| Formula | Symmetry | Functional | B_0 [GPa] |
|---|---|---|---|
| Au4In3Sn2Sb | P3m1, No. 156 | r²SCAN+rVV10 | 84 |
| Ca2Rh12Ge7 | P-6, No. 174 | DFT (r2SCAN) | 176 |